Computed values

Q: What does transition-state theory on rev-vdW-DF2//r²SCAN+rVV10 give for the reaction [C4H11O3Si]* + Mo(CO)6 → [C4H11O3Si]Mo(CO)5* + CO at a full inhibitor layer of butyltrihydroxysilane (bound by Si(nBu)(OH)3 → SiC4H11O3* + ½ H2; 5.6 per nm²) on bare TiN(100) (1.78 nm² cell, gas at 10 Pa) (remark: not checked against measurements; from a constrained structure, not a true saddle; the final products' energy is unknown; with estimated vibrations)?
A: The log10 of the net rate per site in s⁻¹, ignoring competing reactions (150 °C) is -79.7, the log10 of the net rate per site in s⁻¹, ignoring competing reactions (250 °C) is -64.9 and the log10 of the net rate per site in s⁻¹, ignoring competing reactions (350 °C) is -54.7.

Q: What does transition-state theory on HSE06-D3(BJ)//r²SCAN+rVV10 give for the reaction O-[C8H11O2Si]* + HfCp(NMe2)3 → O-Hf(C5H5)(NMe2)2* + [C8H11O2Si]NMe2* (HfCp(NMe2)3 = (cyclopentadienyl)tris(dimethylamido)hafnium) at a full inhibitor layer of trimethoxy(phenyl)silane (bound by SiPh(OMe)3 + H* → SiC8H11O2* + CH4O; 2.5 per nm²), less one molecule per cell, on amorphous HfO$_2$ surface bearing 6.7 OH groups per nm² (at a gas pressure of 10 Pa, in a 1.19 nm² simulation cell) (remark: not checked against measurements; a spectator ligand has slipped on or left its metal; an unconfirmed saddle; one patch of a glass that a learned potential made; other bonds change too; the product can fall back, so it assumes a further step that takes 1 s; the reference layer relaxed to a lower form; with estimated vibrations)?
A: The log10 of the net rate per site in s⁻¹, ignoring competing reactions (150 °C) is -27.3, the log10 of the net rate per site in s⁻¹, ignoring competing reactions (250 °C) is -25.4 and the log10 of the net rate per site in s⁻¹, ignoring competing reactions (350 °C) is -24.2.

Q: What does transition-state theory on rev-vdW-DF2//r²SCAN+rVV10 give for the reaction O-[C5H10F3Si]* + MoO2Cl2 → O-MoOCl2(O[C5H10F3Si])* at a full inhibitor layer of (dimethylamino)dimethyl(3,3,3-trifluoropropyl)silane (bound by SiMe2(C2H4CF3)(NMe2) + H* → SiC5H10F3* + C2H7N; 2.1 per nm²), less one molecule per cell, on amorphous SiO$_2$ surface bearing 4.1 OH groups per nm² (at a gas pressure of 10 Pa, in a 1.45 nm² simulation cell) (remark: not checked against measurements; one patch of a glass that a learned potential made; the product can fall back, so it assumes a further step that takes 1 s; the slab has a lower form; with estimated vibrations)?
A: The log10 of the net rate per site in s⁻¹, ignoring competing reactions (250 °C) is -11.9, the log10 of the net rate per site in s⁻¹, ignoring competing reactions (400 °C) is -11.5 and the log10 of the net rate per site in s⁻¹, ignoring competing reactions (550 °C) is -12.1.

Task: estimate the transition-state theory on optB88-vdW//r²SCAN+rVV10 result for the reaction C8H17S* → C8H17* + S* at a full inhibitor layer of 1-octanethiol (bound by OctSH → C8H17S* + ½ H2; 6.1 per nm²) on bare W(110) (1.48 nm² cell) (remark: r2SCAN+rVV10 missed its lab check on layers' densities and losses; the product can fall back, so it assumes a further step that takes 1 s; the products may lie far above their lowest places; with estimated vibrations).
Answer: log10 of the net rate per site in s⁻¹, ignoring competing reactions (150 °C) -2.4, log10 of the net rate per site in s⁻¹, ignoring competing reactions (250 °C) -2.0, log10 of the net rate per site in s⁻¹, ignoring competing reactions (350 °C) -1.7 and log10 of the net rate per site in s⁻¹, ignoring competing reactions (450 °C) -1.6

Q: What does transition-state theory on optB88-vdW//r²SCAN+rVV10 give for the reaction Ru(EtCp)2 → C14H17Ru* + H* (by C-H scission; Ru(EtCp)2 = bis(ethylcyclopentadienyl)ruthenium) at a full inhibitor layer of p-toluidine (bound by toluidine → C7H8N* + ½ H2; 4.0 per nm²) on bare Cu(111) (1.48 nm² cell, gas at 10 Pa) (remark: not checked against measurements; assumes that the H is carried off; with estimated vibrations)?
A: The log10 of the net rate per site in s⁻¹, ignoring competing reactions (150 °C) is -21.0, the log10 of the net rate per site in s⁻¹, ignoring competing reactions (250 °C) is -17.1 and the log10 of the net rate per site in s⁻¹, ignoring competing reactions (350 °C) is -14.4.